Calculated properties

Compound & Space group & Case & Method & Result \\
\hline
orthorhombic CaGe$_{2}$O$_{5}$ & - & Br incorporated on the O sublattice (Br$_\text{O}$) (site 1 of 4), 1 of 20 replaced & DFT-r2SCAN & a 7.651 Å; unit cell dimension b 8.445 Å; c lattice constant 5.851 Å; average of the 2 shortest interatomic distances from the doping site 2.522 Å; change in average atomic volume 8.247 % \\
hexagonal CuLa$_{3}$Se$_{7}$Si & P6$_{3}$ & Bi incorporated on the Se sublattice (Bi$_\text{Se}$) (site 2 of 3), 1 of 14 replaced & DFT-r2SCAN & a 10.83 Å; c lattice constant 6.189 Å; average distance from the dopant atom to the nearest neighboring atom 2.608 Å; change in average atomic volume 2.224 % \\
trigonal Ag$_{2}$Al$_{2}$Cu$_{3}$ & P3m1 & In incorporated on the Al sublattice (In$_\text{Al}$) (site 3 of 4), 25% In doping & DFT-r2SCAN & a 2.852 Å; c lattice constant 29.62 Å; average of the 12 shortest interatomic distances from the doping site 2.818 Å; change in average atomic volume 4.251 % \\
cubic AlIr$_{7}$ & Fm-3m & Zn incorporated on the Al sublattice (Zn$_\text{Al}$), 1 of 4 replaced & DFT-r2SCAN & a 7.669 Å; average of the 12 shortest interatomic distances from the doping site 2.723 Å; change in average atomic volume 0.010 % \\
monoclinic C$_{5}$Ti$_{4}$Zr$_{2}$ & C2/m & - & DFT-r2SCAN & a 6.003 Å; unit cell dimension b 3.467 Å; c lattice constant 13.63 Å \\
trigonal Ga$_{8}$S$_{3}$Se$_{5}$ & P3m1 & Si incorporated on the Ga sublattice (Si$_\text{Ga}$) (site 3 of 8), 4.17% Si doping & r2SCAN+D3(BJ) & a 3.680 Å; c lattice constant 31.57 Å; average of the 4 shortest interatomic distances from the doping site 2.368 Å; change in average atomic volume -0.881 % \\
monoclinic Ba$_{5}$LaO$_{6}$ & C2/m & - & DFT-r2SCAN & a 6.699 Å; unit cell dimension b 11.60 Å; c lattice constant 6.679 Å \\
monoclinic BaO$_{8}$P$_{2}$Th & C2/c & - & DFT-HSE06 & a 12.76 Å; unit cell dimension b 5.448 Å; c lattice constant 9.627 Å \\